First-principles data

Task: estimate the DFT-r2SCAN result for La3P2S in Immm.
Answer: minimum optical phonon frequency ω_min at the Γ point (imaginary modes negative) 103.9 cm⁻¹

Measurements on Mg0.5Zn0.5O (alloy) find a band gap of 4.5 eV (film, metastable solid solution).
Task: estimate the r2SCAN0 result for ordered Mg0.5Zn0.5O in P3m1 (ε_biax = +2% in the (0001) plane).
Answer: calculated band gap 4.36 eV

Task: estimate the DFT (LDA) result for ordered In0.2Ga0.8P0.4As0.6 in R3m (at 3 gigapascals).
Answer: calculated band gap 0.70 eV

Q: What does optPBE-vdW give for ZnNaRbS2 in C2/c?
A: The directionally averaged hole effective mass (harmonic mean) is 0.928 m0.

Q: What does DFT-r2SCAN give for Bi3Hf2Cu in P-4m2?
A: The near-Fermi-level density of states (DOS, window half-width ≈ 0.2 eV) is 0.551 states/eV per atom.

Task: estimate the HISS result for Ta3IrNi2 in P4/mmm.
Answer: calculated band gap 0.00 eV

Task: estimate the HSE12 result for lanthanum disulfide in C2/m (remark: without LO-TO splitting).
Answer: ω_max(Γ) 489 cm⁻¹

Task: estimate the DFT-r2SCAN result for Sr2Pd2Mn2Si3Ge in C2.
Answer: near-Fermi-level density of states (DOS, window half-width ≈ 0.4 eV) 0.414 states/eV per atom, near-EF spin polarization 21.29 % and maximum local spin moment 3.753 μ_B

Task: estimate the rVV10 result for HfSSe in P3m1 (ε_biax = -2.4% in the (0001) plane) (remark: without LO-TO splitting).
Answer: ω_max(Γ) 322 cm⁻¹

Q: What does DFT-PBEsol give for TaTi5 in P-1?
A: The cell volume per atom is 16.8 Å^3/atom.

Task: estimate the Hartree-Fock result for GaZn2AgSe4 in I-42m (uniaxial strain ε = -1.2% along [110]) (remark: without LO-TO splitting).
Answer: ω_max(Γ) 254 cm⁻¹

Task: estimate the DFT-r2SCAN result for PbCdSn2Se4 in P2/m (+0.8% biaxial strain in the (001) plane).
Answer: lattice parameter a 7.363 Å, length of lattice vector b 4.268 Å, unit-cell parameter c 7.297 Å, mass per unit volume 6.717 g/cm^3, avg. NN distance rNN 2.966 Å and minimum distance from Cd to its nearest neighbors 2.932 Å